First-principles data

According to r²SCAN + spin-orbit coupling, orthorhombic RaSiO₃ [P2₁2₁2₁] has a valence spin splitting of 38 meV, a valence spin splitting coefficient α of 0.32 eV Å and a conduction spin splitting of 0.00 meV.